Simulation summary

crystal; symmetry; functional; calculated VBM–CBM gap [eV]
Bi3SbSeTe5; Cm, No. 8; PBE+D3; 0.51